Simulation summary

[r2SCAN+rVV10] AgNdCl4(10-11) surface (P3): γ_surf = 0.44 J m⁻²
[r²SCAN] Zr36O37(031) surface (Amm2): γ_surf = 1.73 J m⁻²
[r²SCAN] InGa14SnO24 (P1), (110) surface: γ_surf = 0.55 J m⁻²
[r²SCAN] InMnPd2(211) surface (Fm-3m): γ_surf = 1.37 J m⁻²
[r²SCAN] zirconium digermanide(10-11) surface (P6_222): γ_surf = 1.06 J m⁻²
[r²SCAN] ZnBiO3(0001) surface (R3): γ_surf = 0.55 J m⁻²
[r²SCAN] ordered BeGe0.5Si0.5N2(010) surface (Pc): γ_surf = 2.28 J m⁻²
[r²SCAN] Al3Th(10-10) surface (P6_3/mmc): γ_surf = 1.26 J m⁻²
[r²SCAN] NiCa4O6(11-20) surface (R-3c), spin polarisation off: γ_surf = 1.10 J m⁻²
[r²SCAN] TcW7Ba15TlO40(001) surface (Cm): γ_surf = 0.49 J m⁻²
[r²SCAN] Pd3Ta(10-10) surface (P6_3/mmc): γ_surf = 1.82 J m⁻²
[r²SCAN] Nd3LiSiS7(10-11) surface (P6_3): γ_surf = 0.86 J m⁻²
[r²SCAN] Heusler InAg2Sc(331) surface: γ_surf = 1.23 J m⁻²
[r²SCAN] Mo2CS2 (Cmcm), (010) surface: γ_surf = 0.03 J m⁻²
[r²SCAN] ZnLa4O4TeSe2(105) surface (I-4m2) (remark: may be polar): γ_surf = 0.77 J m⁻²
[r2SCAN+rVV10] ordered TaPtIn0.75Ga0.25(211) surface (P-43m) (remark: may be polar): γ_surf = 2.39 J m⁻²